Calculated properties

| Compound | Symmetry | System | Theory | Remark | Surface energy per unit area [J/m^2] |
|---|---|---|---|---|---|
| BPS4 | I-4 | (100) surface, 13.2 Å film | PW91 | doubtful: it includes the strain energy of another functional's geometry | 0.5 |
| CoFe | R-3m | (11-20) surface, 5.0 Å film | EAM (force field) | - | 2.0 |